First-principles data

* ZnCd2Al2Se6 (P1): r2SCAN meta-GGA CBM effective mass 0.18 m_e
* Ni2PdZn3 (P4/mmm), in the Rh2PdZn3 lattice: r2SCAN meta-GGA average nearest-neighbour interatomic distance 2.574 Å, average distance from the Ni site to its 8 nearest neighbors 2.551 Å
* hexagonal Pd2Si: HSE06 hybrid DFT (remark: doubtful: it includes the strain energy of another functional's geometry) formation enthalpy -0.87 eV atom⁻¹; vs lab value: formation enthalpy -0.828 eV/atom (298 K)
* WTa2S5Te (P3m1): r2SCAN+D3(BJ)+SOC DOS within ~0.2 eV of EF 0.616 states/eV per atom
* Ru2CuNi (P4mm): MS1 DOS within ~0.2 eV of EF 1.084 states/eV per atom, mean Fermi velocity ⟨vF⟩ 3.479 10⁵ m/s
* FePt3B2 (Fmm2): r2SCAN-L (remark: doubtful: it includes the strain energy of another functional's geometry) formation enthalpy 0.06 eV atom⁻¹
* Ti2Ru3IrAl2 (P4/mmm): r2SCAN+SOC formation enthalpy -0.90 eV atom⁻¹
* Sr2CdPbTe4 (P2/m): r2SCAN+rVV10 calculated lowest direct bandgap 1.543 eV
* Hf3TaAs (Pm-3m): DFT (PBEsol) ν_VRH 0.307, vL (polycrystal) 4.182 km s⁻¹, polycrystalline shear wave velocity 2.208 km s⁻¹, Debye temperature derived from elastic moduli 260.0 K
* Li2MgBr4 (Cmmm), +2.25% [100]/[001] shear strain: r2SCAN meta-GGA min. optical phonon freq. at Γ (imag. as negative) 66.87 cm-1
* Cs2NaTaTe4 (I-42m): DFT (PBEsol) elastic stiffness coefficient c33 28.31 GPa, elastic stiffness coefficient c44 2.97 GPa, highest zone-center phonon frequency of the computed cell 212.6 cm-1, ν_VRH 0.335, vL (polycrystal) 1.974 km s⁻¹, polycrystalline shear wave velocity 0.984 km s⁻¹
* CdSnSe2 (P4/mmm): PET-OMAD-S (machine-learned potential) shear modulus (VRH average) 25.36 GPa, E_Hill 66.85 GPa, highest zone-center phonon frequency of the computed cell 132.8 cm-1, formation energy referenced to the Fm-3m phases of CdSe and SnSe 7.011 meV/atom, ν_VRH 0.318, vL (polycrystal) 3.767 km s⁻¹
* ZnHfN2 (R-3m): PET-MAD-S 1.6 (machine-learned potential) (remark: without LO-TO splitting) highest phonon wavenumber at q = 0 (without LO–TO splitting) 641 cm-1
* MgBeAsH (P3m1): MN15-L (remark: doubtful: the gap is so narrow that the bands may be inverted) CBM effective mass 0.34 m_e
* Cd4ZnSSe4 (R3m): Stillinger-Weber (force field) (remark: without LO-TO splitting) highest phonon wavenumber at q = 0 (without LO–TO splitting) 363 cm-1
* IrCuZnSn (I-4m2): HSE06 hybrid DFT calculated band gap Eg 0.00 eV